Computed values

Q: What does DFT (r2SCAN) give for cubic Ba4AgZr3O12 in Im-3m?
A: The volume is 14.6 Å³ per atom.